First-principles data

ScInO$_{3}$ [P6$_{3}$/mmc] / LDA / calculated energy band gap 2.41 eV
ordered CuIn$_{0.5}$Ga$_{0.5}$O$_{2}$ [P-3m1] / GGA-PBEsol / bulk modulus B$_{0}$ 146 GPa
hexagonal close-packed Ni / SevenNet-0 (machine-learned potential) (remark: without LO-TO splitting) / ω$_{max}$(Γ) 324 cm-1
ordered In$_{0.125}$Ga$_{0.5}$Al$_{0.375}$N [Cm], ε_[001] = +3%, uniaxial / GGA-PBE (remark: doubtful) / directionally averaged hole effective mass (harmonic mean) 0.628 m_e